DFT results

[mTASK] GeH4 [#15]: median optical excitation energy = 7.624 eV
[DFT (PBEsol)] Cd3HgSSe3 [#6]: median optical excitation energy = 3.914 eV